Formula  Space group  Method  Result
Ag$_6$TeS$_2$  C2/m  r2SCAN+rVV10  heat of formation 0.03 eV per atom
SrAgF$_6$ (strontium silver fluoride)  R$\bar{3}$m  r2SCAN  CIE 1976 lightness 51; CIELAB red-green coordinate a* -2; CIELAB b* -16; CIELAB chroma C* 16